{"compound": "ordered MoS₁.₂₅Se₀.₅Te₀.₂₅", "space_group": "#6", "system": "two-dimensional (2D) nanosheet, 3-layer", "method": "HSE06+D3", "mean nearest-neighbor separation [Å]": 2.423, "geometric thickness (center to center of the outermost atoms) [Å]": 16.88, "avg. interlayer spacing [Å]": 6.611}